DFT results

Calculations on the sublimation 1/2 Ga2(CH2SiMe3)4(OSiMe3)2(s) → GaC11H31OSi3(g) (CH2SiMe3 has SMILES C[Si](C)(C)[CH2-]) (molecular crystal, P1̄ symmetry, primitive-cell Z = 2, hypothetical structure with the In analogue as template) with r²SCAN+rVV10//rev-vdW-DF2 (remark: the same calculation in rev-vdW-DF2 missed its lab check on differences between like compounds) yield a static sublimation energy (no vibrations) of 165.3 kJ/mol and a sublimation enthalpy at 298 K (estimated as the static energy minus 2RT) of 160.3 kJ/mol. Calculations on an indium dangling bond with two P neighbours and one O neighbour plus an added Cl atom, near an Al₂O₃/InP(001) (In-terminated) interface (InP side of interface 2 with Al₂O₃ (lower InP(001) face, cation-terminated), distance 0.3 Å) with HISS (remark: one site in one model; the defect moves or rebonds away from this site; the site was built around H, so may be tight; a lower structure may be missing; the passivant also bonds to other atoms; not checked against measurements) yield a passivation reaction energy (negative if exothermic) exchanging atoms with Cl2 molecules (Fermi level at mid-gap of InP) of -1.54 eV and a passivation reaction energy (negative if exothermic) from HCl, releasing 1/2 H2 (Fermi level at mid-gap of InP) of -0.53 eV. With HSE06, we obtain for the Ga–Ca complex (Ga_Al–Ca_Al) in wurtzite AlN (charge +1, spin 1, about C1 symmetry, nucleus: Al with 4 N at 1.85 to 1.91 Å, 3.93 Å from the atom with the most spin) (remark: the isotropic part lacks core polarization) an isotropic ²⁷Al hyperfine coupling a of -14.0 MHz and an axial ²⁷Al hyperfine coupling b (A∥ = a + 2b) of 0.41 MHz. With PBEsol on r²SCAN geometries, we obtain for a lattice O atom given an initial recoil energy in Si₂N₂O (sinoite structure, axes c < b < a, PKA bonded to 2 Si, 200-atom supercell, 0 K, recoil about 3° off [100] and 18° from the nearest bond direction, impact parameter 0.5 Å to the Si atom 1.6 Å ahead, single trajectory at 35.7 eV PKA energy) (remark: not checked against measurements) an energy stored in the relaxed damage of 7.89 eV. Calculations on the etch step (*N)2SiF2 + HF(g) → (*N)SiF3 + *NH (HF breaking the Si-N back bond; once the site has reacted with 1 HF; the site also has a dative bond to *NH2) on β-Si3N4(0001) with 6.0 NH2 and 6.0 NH per nm² (1.50 nm² cell) with HSE06-D3(BJ)//r²SCAN+rVV10 (remark: r2SCAN+rVV10 missed its lab check on barriers; a higher saddle may lie on the way) yield an activation barrier (from the adsorbed state) of 1.29 eV, a transition-state energy (relative to the separated reactants) of 0.46 eV and a reverse barrier of 1.26 eV. Calculations on a gain peak (mostly the antisymmetric C-H stretch of CH3 bonded to C; the lower in wavenumber of 2 such) in the infrared difference spectrum (after less before, reacting groups only, field normal to the surface, 20 cm-1 line width) of the step Ru(dmbd)(CO)3 → Ru(dmbd)(CO)2* + CO* (dmbd = 2,3-dimethylbutadiene) on bare tungsten (110) substrate (1.1 nm² surface cell) with r²SCAN+rVV10 (remark: not checked against measurements; the product may have lower forms) yield an infrared intensity gained (per cell, as that of one line of the same height) of 6.9 km/mol. With r²SCAN+rVV10, we obtain for (Ca, Ti) co-doped layered hexagonal GaN with 8.33% Ca and 8.33% Ti on the cation sites, layers held flat (Ga₄₀Ca₄Ti₄N₄₈ SQS supercell, one configuration, coherent with wurtzite (0001) at +2% biaxial strain) (remark: not checked against measurements) an energy relative to the wurtzite film of 358.7 meV per formula unit. Calculations on the W–N complex (W_Hf–N_O) in ordered Hf₀.₅Zr₀.₅O₂ (space group #7) (polar orthorhombic phase, Hf and Zr in alternate (001) planes, charge 0, spin 1/2, on the O site with 2 Hf and 1 Zr at a mean 2.11 Å, about C1 symmetry, nucleus: O with 1 W at 1.99 Å and 2 Zr at 2.06 to 2.20 Å, 1.99 Å from the atom with the most spin) with r²SCAN on HSE06 geometries yield a quadrupole coupling eQVzz/h of ¹⁷O of -3.15 MHz and a net spin on the atom (in its Voronoi cell) of 0.055 electrons.